| Compound | Symmetry | Method | Bulk modulus [GPa] |
|---|---|---|---|
| AlBNAs | R3m | DFT (LDA) | 159 |